Calculated properties

According to DFT-HSE06, ordered Mn5Ge1.5Si1.5 [P-62m, no. 189] has a near-Fermi-level density of states (DOS, window half-width ≈ 0.4 eV) of 0.332 states/eV per atom, a spin polarization around the Fermi energy of -38.38 % and a maximum spin magnetic moment on a single atom of 3.722 Bohr magnetons.
At the r2SCAN-L level, As substituting for Bi in AuInBi [C2/m] (1 in 8) shows a near-Fermi-level density of states (DOS, window half-width ≈ 0.4 eV) of 0.382 states/eV per atom.
According to r2SCAN-L, Sc4Ag2InAl [R-3m] has a near-Fermi-level density of states (DOS, window half-width ≈ 0.4 eV) of 0.805 states/eV per atom.
At the DFT-PBEsol level, the neutral Ti vacancy (site 3 of 3) in Ti5In6 [Immm, no. 71] (calculated in a cell of 33 atoms) shows a near-Fermi-level density of states (DOS, window half-width ≈ 0.4 eV) of 0.910 states/eV per atom.
According to HSEsol, the neutral Mg vacancy in Mg2Au9Zn [P4/mmm, no. 123] (calculated in a cell of 24 atoms) has a near-Fermi-level density of states (DOS, window half-width ≈ 0.4 eV) of 0.250 states/eV per atom.
At the DFT (LDA) level, Se-site I (next to 3 Nb) in NbMoS2Se2 [P3m1, no. 156] (on 1 of 8 sublattice sites) shows a near-Fermi-level density of states (DOS, window half-width ≈ 0.4 eV) of 0.306 states/eV per atom.
At the DFT-r2SCAN level, the neutral C vacancy in Cr3CAs [Cmcm, no. 63] (calculated in a cell of 30 atoms) (remark: not the ground state; doubtful: the cells may be in different spin or electronic states, so their differences needn't come from the stated change) shows a near-Fermi-level density of states (DOS, window half-width ≈ 0.4 eV) of 0.777 states/eV per atom, a spin polarization around the Fermi energy of 25.36 %, a total spin magnetic moment of the cell of 16.63 Bohr magnetons and a maximum spin magnetic moment on a single atom of 2.579 Bohr magnetons.
At the DFT (LDA) level, a neutral H interstitial in SrPtSb [P-6m2, no. 187] (calculated in a cell of 24 atoms) shows a near-Fermi-level density of states (DOS, window half-width ≈ 0.4 eV) of 0.495 states/eV per atom.
At the HSE12s level, Al-site As in tau-MnAl [P4/mmm, no. 123] (on 1 of 16 sublattice sites) shows a near-Fermi-level density of states (DOS, window half-width ≈ 0.4 eV) of 0.396 states/eV per atom, a spin polarization around the Fermi energy of -44.58 % and a maximum spin magnetic moment on a single atom of 3.990 Bohr magnetons.
According to r2SCAN+rVV10, SrMg2PtGe [I4mm, no. 107] has a near-Fermi-level density of states (DOS, window half-width ≈ 0.4 eV) of 0.411 states/eV per atom.
At the DFT-r2SCAN level, Sn-site In (site 1 of 2) in TiPt12Sn3 [P4/mmm, no. 123] (on 1 of 6 sublattice sites) shows a near-Fermi-level density of states (DOS, window half-width ≈ 0.4 eV) of 0.361 states/eV per atom.
At the OFR2 level, Be substituting for Sn in L12 Pt3Sn [Pm-3m] (1 in 8) shows a near-Fermi-level density of states (DOS, window half-width ≈ 0.4 eV) of 0.409 states/eV per atom.
At the DFT (LDA) level, Te-site I (site 4 of 5) in HfSeTe [Cm, no. 8] (on 1 of 10 sublattice sites) shows a near-Fermi-level density of states (DOS, window half-width ≈ 0.4 eV) of 0.279 states/eV per atom.
At the DFT-HSE06 level, HfNbNiGe2 [C2/m, no. 12] shows a near-Fermi-level density of states (DOS, window half-width ≈ 0.4 eV) of 0.363 states/eV per atom.
At the HSEsol level, ZrPdZn11 [P-1, no. 2] shows a near-Fermi-level density of states (DOS, window half-width ≈ 0.4 eV) of 0.249 states/eV per atom.
According to DFT-r2SCAN, a neutral Ta vacancy in Sr3Ta2O7 [I4/mmm] (24-atom cell) has a near-Fermi-level density of states (DOS, window half-width ≈ 0.4 eV) of 0.377 states/eV per atom.
According to DFT-r2SCAN, Ge-site In in Sr2Pt3Al4Ge [P-4m2, no. 115] (on 1 of 4 sublattice sites) has a near-Fermi-level density of states (DOS, window half-width ≈ 0.4 eV) of 0.462 states/eV per atom.
At the DFT-r2SCAN level, Y-site Sc in Mg2YAu [F-43m, no. 216] (on 1 of 8 sublattice sites) (remark: doubtful: the k-mesh, or the interpolation on it, may be too coarse) shows a near-Fermi-level density of states (DOS, window half-width ≈ 0.4 eV) of 0.458 states/eV per atom.
At the r2SCAN+SOC level, MoIr3 [P63/mmc, no. 194] shows a near-Fermi-level density of states (DOS, window half-width ≈ 0.4 eV) of 0.615 states/eV per atom.
According to DFT-PBEsol, the neutral Ni vacancy (next to 4 Co, 2 Ni and 6 Pd) in Co2Pd5Ni5 [C2/m, no. 12] (calculated in a cell of 36 atoms) has a near-Fermi-level density of states (DOS, window half-width ≈ 0.4 eV) of 1.286 states/eV per atom, a spin polarization around the Fermi energy of -57.07 %, a total spin magnetic moment of the cell of 25.89 Bohr magnetons and a maximum spin magnetic moment on a single atom of 1.958 Bohr magnetons.
According to BEEF-vdW, Ti-site Hf (site 2 of 3) in MgTi5Ni6 [C2/m, no. 12] (on 1 of 10 sublattice sites) has a near-Fermi-level density of states (DOS, window half-width ≈ 0.4 eV) of 1.044 states/eV per atom.
According to DFT-PBEsol, a neutral In antisite on the Au site in Au3In4 [I-43d, no. 220] (calculated in a cell of 28 atoms) has a near-Fermi-level density of states (DOS, window half-width ≈ 0.4 eV) of 0.340 states/eV per atom.
According to mBEEF, Ge-site Ga in BaSrPtGe [R3m, no. 160] (on 1 of 7 sublattice sites) has a near-Fermi-level density of states (DOS, window half-width ≈ 0.4 eV) of 0.732 states/eV per atom.
According to DFT-r2SCAN, SrRuPb2O6 [P21/c] has a near-Fermi-level density of states (DOS, window half-width ≈ 0.4 eV) of 0.203 states/eV per atom, a spin polarization around the Fermi energy of 72.45 % and a maximum spin magnetic moment on a single atom of 1.596 Bohr magnetons.
According to TASK, Sb-site Bi in SrCu2AsSb [P4/nmm, no. 129] (on 1 of 8 sublattice sites) has a near-Fermi-level density of states (DOS, window half-width ≈ 0.4 eV) of 0.328 states/eV per atom.
At the DFT (LDA) level, CrCoNi2 [P4/mmm, no. 123] shows a near-Fermi-level density of states (DOS, window half-width ≈ 0.4 eV) of 1.343 states/eV per atom, a spin polarization around the Fermi energy of 50.11 % and a maximum spin magnetic moment on a single atom of 1.519 Bohr magnetons.
At the DFT-PBEsol level, the neutral Sc vacancy (next to 1 Rh, 3 Sc and 12 Zn) in Sc3RhZn8 [Cm, no. 8] (calculated in a cell of 36 atoms) shows a near-Fermi-level density of states (DOS, window half-width ≈ 0.4 eV) of 0.509 states/eV per atom.
At the DFT-HSE06 level, Sr2PdPt3Sb4 [P-4m2, no. 115] shows a near-Fermi-level density of states (DOS, window half-width ≈ 0.4 eV) of 0.398 states/eV per atom.
At the AM05 level, Au2InSn3 [P-6m2, no. 187] shows a near-Fermi-level density of states (DOS, window half-width ≈ 0.4 eV) of 0.453 states/eV per atom.
At the DFT-HSE06 level, Cd substituting for Pd in PdSe2 [Pa-3] (1 in 8) shows a near-Fermi-level density of states (DOS, window half-width ≈ 0.4 eV) of 0.421 states/eV per atom.
According to BEEF-vdW, Sr8Cu7Pd [P-6m2, no. 187] (far configuration) has a near-Fermi-level density of states (DOS, window half-width ≈ 0.4 eV) of 0.597 states/eV per atom.
According to DFT-r2SCAN, S-site Cl (site 1 of 3) in PdNb2S6 [C2/m, no. 12] (on 1 of 18 sublattice sites) has a near-Fermi-level density of states (DOS, window half-width ≈ 0.4 eV) of 0.174 states/eV per atom.